Calculated properties

Formula & Space group & Case & lab value & Theory & Remark & Result \\
\hline
Ga3AlP2SbAs & Cm & 1 + 1 superlattice & - & r2SCAN & - & calculated density 4.482 g/cc; mean NN distance 2.417 Å; unit cell dimension a 14.91 Å; unit cell dimension b 4.005 Å; c 6.934 Å; conventional unit cell angle β 117.7 ° \\
BiSbSTe2 & - & sheet, two layers, turned 180°, Te over Te & - & RPBE+D3 & - & computed band-gap energy 0.7 eV \\
ordered In$_{0.5}$Ga$_{0.5}$S & - & ultrathin sheet & - & PET-OMAD-S+D3(BJ) (machine-learned potential) & - & formation energy -0.5 eV per atom \\
Ag1 Au1 Cu2 Sn2 & P4/mmm, no. 123 & 2 + 2 superlattice & - & r2SCAN & - & formation energy 0.0 eV per atom \\
Hg2SSe & P3m1 & - & - & PET-OMAD-S (machine-learned potential) & - & atomic volume 27 Å3/atom \\
Ga1 Te1 & - & ultrathin sheet, two layers, turned 180°, Te over Ga & - & PBE+D3 & - & computed smallest valence-to-conduction band gap at the same k-point 1.200 eV \\
Pt1 S2 & - & ultrathin sheet, two layers, parallel, S over S & - & r2SCAN+D3(BJ)+SOC & - & EA 4.7 eV \\
ordered AlAs$_{0.5}$P$_{0.5}$ & P-4m2, no. 115 & 1 + 1 superlattice & - & PBE & - & calculated density 2.996 g/cc; mean NN distance 2.418 Å; unit cell dimension a 3.972 Å; c 5.616 Å; mean P–neighbor distance (4 nearest neighbors) 2.403 Å; mean As–neighbor distance (4 nearest neighbors) 2.462 Å \\
Pd1 Pt1 Se4 & P2/m, no. 10 & - & - & AM05 & - & formation energy -0.3 eV per atom \\
GaSe & - & sheet, two layers, turned 180°, Se over Ga & - & revPBE+D3(BJ) & - & binding energy per unit area between the two layers 0.462 J/m2 \\
vacancy-ordered double perovskite Rb$_{2}$SnCl$_{6}$ & - & - & formation enthalpy = -1529 kJ/mol (single crystal, 298 K) & PBE & - & formation energy -1.6 eV per atom \\
In1 Te1 & - & ultrathin sheet, two layers, turned 180°, Te over In & - & HSE06 & - & IP 5.4 eV \\
Hg2Zn2TeSSe2 & P3m1 & 3 + 3 superlattice & - & PBEsol & - & atomic volume 26 Å3/atom \\
Al1 Ga1 N6 Sc4 & P4/mmm, no. 123 & 1 + 1 superlattice & - & PBEsol & - & atomic volume 11 Å3/atom \\
ordered Ge$_{0.5}$Sn$_{0.5}$O$_{2}$ & P2$_{1}$/m, no. 11 & - & - & RPBE & - & formation energy -1.2 eV per atom \\
F8 Mg1 Sr2 Zn1 & P4/mmm, no. 123 & 2 + 2 superlattice & - & PBEsol+D3(BJ) & - & computed band-gap energy 4.5 eV \\
Co1 Ni1 Pd1 & P3m1, no. 156 & - & - & PBEsol & - & net magnetization 0.9 μB/atom \\
Ge1 Pd1 Pt1 Si1 & Pm, no. 6 & 1 + 1 superlattice & - & PET-OMAD-S (machine-learned potential) & - & bulk elastic modulus 158 GPa \\
Cd1 Hg2 S3 Se3 Zn3 & Cm, no. 8 & 2 + 2 superlattice & - & PBE & doubtful: the gap is so narrow that the bands may be crossed or inverted & computed band-gap energy 0.1 eV \\
S2 Sn1 & - & ultrathin sheet & - & r2SCAN+rVV10 & - & IP 7.1 eV \\
CdI2 & - & sheet, two layers, parallel, I over Cd & - & r2SCAN & - & computed smallest valence-to-conduction band gap at the same k-point 2.848 eV \\
Al1 C4 Cr1 Ta2 Ti4 & P-3m1, no. 164 & 2 + 2 superlattice & - & PBEsol & - & net magnetization 0.2 μB/atom \\
Ta & Im-3m, no. 229 & - & density = 16.6 g/cm³ (bulk), a = 3.32 Å (bcc) & PBEsol & - & calculated density 16.98 g/cc; mean NN distance 2.843 Å; unit cell dimension a 3.283 Å; mean Ta–neighbor distance (8 nearest neighbors) 2.843 Å \\
B2 CsBr & - & - & - & PBE & - & m$_{e}$* 0.32 mₑ \\